DFT results

scalar-relativistic Hartree-Fock run on single gas-phase pair of neutral Tc and Bi atoms, energies in the center-of-mass system, collision at zero impact parameter, lowest state found (remark: not checked against measurements) finished: distance of closest approach (at 300 eV) = 1.011 Å, distance of closest approach (at 1000 eV) = 0.753 Å, distance of closest approach (at 3000 eV) = 0.551 Å
ωB97M-V//ωB97X-D3(BJ) run on bond cleavage in isolated Sn(NH₂)₂⁻ giving Sn(NH₂) + NH₂⁻ (remark: not checked against measurements) finished: dissociation energy at 0 K = 2.62 eV
scalar-relativistic MP2 run on single gas-phase pair of neutral Cr and Sr atoms, lowest state found, E(AB) − E(A) − E(B) (remark: not checked against measurements; less sure, as one determinant describes the pair poorly; far from CCSD(T), as second order isn't enough) finished: interaction energy (1.5 Å apart) = 13.04 eV
PBEsol ΔSCF on r²SCAN+rVV10 geometries run on pristine Rh(111), C atom (bonded to H and 2 C, and to Rh of the surface; one of 2 alike) of intact adsorbed MgCp2, surface coverage 1.01 nm⁻² (remark: not checked against measurements; partly dissociated, with a bond stretched by over 18%; at best metastable, as a reacted form is lower) finished: core-level C 1s binding-energy shift (relative to C bonded to H, 2 C and Mg in gaseous MgCp2, after adding the adsorbate-free surface's work function) = -0.74 eV
transition-state theory on ωB97M-V//r²SCAN+rVV10 run on amorphous InGaZnO4 with 6.9 OH per nm², reaction O-H* + HfCl4 → O-HfCl3* + HCl at a full inhibitor layer of (dimethylamino)trimethylsilane (bound by SiMe3(NMe2) + H* → SiC3H9* + C2H7N; 3.4 per nm²), 1.16 nm² cell, gas at 10 Pa (remark: not checked against measurements; a product has no bond to the surface, and might desorb; a surface atom is drawn up, over an unknown barrier; from a constrained structure, not a true saddle; one patch of a glass that a learned potential made; the slab has a lower form; the true top may be higher; with estimated vibrations) finished: log10 of the net rate per site in s⁻¹, ignoring competing reactions (150 °C) = -16.0, log10 of the net rate per site in s⁻¹, ignoring competing reactions (250 °C) = -13.3, log10 of the net rate per site in s⁻¹, ignoring competing reactions (350 °C) = -11.5
scalar-relativistic CCSD(T) run on single gas-phase pair of neutral Si and Cd atoms, lowest state found, E(AB) − E(A) − E(B) (remark: not checked against measurements) finished: interaction energy (1.1 Å apart) = 68.16 eV, interaction energy (1.2 Å apart) = 44.26 eV, interaction energy (1.3 Å apart) = 29.30 eV, interaction energy (1.4 Å apart) = 19.60 eV, interaction energy (1.5 Å apart) = 13.11 eV, interaction energy (1.6 Å apart) = 8.681 eV
transition-state theory on rev-vdW-DF2//r²SCAN+rVV10 run on methylated amorphous SiO2 (a model of SiOCH), with 2.8 Si-CH3 and 1.4 OH per nm², carrying the product of O-H* + Ru(C6H6)(chd) → O-Ru(C6H6)(chd·H)*, reaction Ru(C6H6)(chd·H)* + H2 → RuH(C6H6)(chd·H)* + H* (with that H on an atom that held the fragment), 1.45 nm² cell, gas at 10 Pa (remark: not checked against measurements; a by-product's leaving isn't counted; a lower path may exist; a product has no bond to the surface, and might desorb; one patch of a glass that a learned potential made; other bonds change too; the product can fall back, so it assumes a further step that takes 1 s; the slab may have a lower form; with estimated vibrations) finished: log10 of the net rate per site in s⁻¹, ignoring competing reactions (150 °C) = -12.0, log10 of the net rate per site in s⁻¹, ignoring competing reactions (250 °C) = -9.2, log10 of the net rate per site in s⁻¹, ignoring competing reactions (350 °C) = -8.2, log10 of the net rate per site in s⁻¹, ignoring competing reactions (450 °C) = -8.6
HISS run on H interstitial in amorphous In-Ga-Zn-O (In:Ga:Zn = 1:1:4), sample #2 (156 atoms), Fermi level at the CBM, relative to ½H₂ (remark: a learned potential made the glass; not checked against measurements) finished: formation energy at the most stable site (charge +1) = -1.11 eV, formation energy at the most stable site (charge -1, counting only the hydride at -1) = 0.28 eV
PBEsol + transition-state theory with r²SCAN vibrations run on atomic silicon adsorbed on the Si-terminated (001) surface of Pt₂Si in the I4/mmm structure, unreconstructed surface, lowest-energy termination (remark: the same calculation in r2SCAN missed its lab check on pure metals' adatoms; this ideal face wouldn't be stable in equilibrium) finished: log10 of the defect's own diffusion coefficient in cm²/s at 300 °C = -5.3, log10 of the surface mass-transport diffusivity δD in cm³/s at 100 °C (stoichiometric crystal) = -39.7, log10 of the surface mass-transport diffusivity δD in cm³/s at 300 °C (stoichiometric crystal) = -29.5, log10 of the surface mass-transport diffusivity δD in cm³/s at 400 °C (stoichiometric crystal) = -26.7
ωB97M-V//ωB97X-D3(BJ) run on the gas-phase dissociative electron attachment e⁻ + NiHF → NiH + F⁻ (remark: not checked against measurements) finished: thermochemical threshold energy at 0 K = 0.94 eV
RPBE ΔSCF on r²SCAN+rVV10 geometries run on Ru(0001)-(2×2) with 0.25 ML of O in hcp sites, Ga atom (in C4H10Ga; bonded to 2 C, and to 3 Ru of the surface) of reacted GaEt3 (split into C4H10Ga (on Ru) and C2H5 (on Ru)), surface coverage 0.99 nm⁻² (remark: its lab check passed, but had no case like this; its calibration, in a metal, may not carry over; other products may be lower) finished: core-level Ga 2p3/2 binding energy (from the Fermi level, calibrated to one measured line) = 1115.93 eV
DFT-HSE06 run on zinc-blende GaSb [F-43m], interstitial F (remark: an unsure finite-size correction; a lower state may be missing; spin-orbit coupling matters here, and is left out; this method missed its lab check) finished: transition level above valence band (+1/-1) = 0.15 eV, transition level below conduction band (+1/-1) = 0.73 eV
ωB97X-D3(BJ) run on transition state of the gas-phase reaction Si(CH3)3(N(CH3)2) + Si(NH2)4 → Si(CH3)3(NHSi(NH2)3) + HN(CH3)2, singlet path; second reactant: a molecular model of an amino group; surface modeled: silicon nitride finished: H-N distance (forming bond) = 1.12 Å, H-N Mayer bond order (forming bond) = 0.66
DFT-r2SCAN run on amorphous In-Ga-Zn oxide (In:Ga:Zn = 1:4:1), O atom (bonded to 1 In, 1 Ga and 2 Zn at 1.88 to 2.14 Å), defect-free, quenched sample 1 (remark: such values missed their lab check; a learned potential made the glass) finished: quadrupole coupling C_Q of ¹⁷O = -1.11 MHz, field-gradient asymmetry η = 0.54
PBE0-D3(BJ) run on gaseous NbF5(py), py: pyridine finished: shortest Nb-F distance (centre to ligand) = 1.845 Å, longest Nb-F distance (centre to ligand) = 1.872 Å, Nb-N distance (centre to ligand) = 2.320 Å, intrinsic atomic orbital charge on the central Nb = 2.15 e, Bader charge on the central Nb = 3.13 e
rev-vdW-DF2 run on AlH–N(CH₃)₃ bond cleavage in adsorbed AlH(N(CH₃)₃), leaving AlH* and N(CH₃)₃*, on the Al/Co-terminated (110) surface of CoAl (remark: this method missed its lab check; further bonds break past the saddle) finished: activation barrier from the adsorbed reactant = 1.22 eV
r²SCAN + Boltzmann transport with a constant mean free path run on TiP-type HfAs, r2SCAN lattice parameters and atomic positions (remark: this method missed its lab check) finished: ordinary weak-field Hall coefficient at 295 K (negative if electron-like) (field along a) = -12.8 ×10⁻¹⁰ m³/C, ordinary weak-field Hall coefficient at 295 K (negative if electron-like) (field along c) = -6.87 ×10⁻¹⁰ m³/C, ordinary weak-field Hall coefficient at 295 K (negative if electron-like) (averaged over directions) = -10.8 ×10⁻¹⁰ m³/C
HSE06 on r²SCAN+rVV10 geometries run on polar orthorhombic (Pca21) HfO₂ with Al on 6.25% of the cation sites and compensating vacancies on 1.56% of the O sites, (001) film with εxx = εyy = 0% in the film plane, one Hf₃₀Al₂O₆₃ SQS supercell, homogeneous reversal, former spacer layers carrying the polarization afterwards and former polar layers acting as spacers (remark: not checked against measurements) finished: switching barrier = 42.6 meV per formula unit
PBE0-D3(BJ)//ωB97X-D3(BJ) run on removal of one chlorine atom from an isolated BCl₂(OSiH₃) molecule to leave BCl(OSiH₃) (remark: not checked against measurements) finished: bond dissociation energy at 0 K = 5.06 eV
DD-RSH-CAM run on wurtzite gallium nitride, Al-on-Ga substitution finished: distance from the Al atom to its nearest neighbour, N (charge 0) = 1.89 Å, displacement of the Al atom from the lattice site (charge 0) = 0.01 Å
r²SCAN molecular dynamics run on Si(100)-(2×1), with one OH and one H on each dimer, and every OH on the same side of the row, recoil ejection of Si(OH) from the surface, 1.18 nm² cell, 0 K, initial velocity along the outward normal given to the whole Si(OH) unit, which is anchored by 3 Si-Si bonds and whose Si sits 2.04 Å below the top atom (remark: this method missed its lab check on differences between elements' cohesive energies; the threshold for a recoil of one of its atoms alone could be quite different) finished: threshold recoil energy = 8.45 eV, ratio of the threshold recoil energy to the frozen-atom removal energy = 1.34
r²SCAN+rVV10 run on P21/c monoclinic phase of ZrO₂ with Ga dopants on 6.25% of cation sites and Nb co-dopants on 6.25%, σ = 0, single SQS configuration, Zr₂₈Ga₂Nb₂O₆₄ finished: density = 5.840 g/cm³, effective polar phonon frequency = 342 cm-1
HSE06 on r²SCAN+rVV10 geometries run on Y_Hf + V_O complex at the (100)-plane 180° domain wall in Pca2₁ orthorhombic HfO₂, wall without tetragonal-mode reversal or polar-layer shift, moving with O kept inside its metal tetrahedron, one q = +1 complex per 51 Å² of wall, located at (0.5, 0, 0.5) and (0.25, -0.25, 0.75) in the non-polar parent cell, 3-fold O site (remark: not checked against measurements; depends on the cell's width) finished: barrier for the same area of wall without the defect = 0.337 eV
r²SCAN + defect scattering theory run on Au (gold) [Fm3̄m], Sn substitutional finished: residual resistivity in the dilute limit = 3.27 μΩ cm per at.%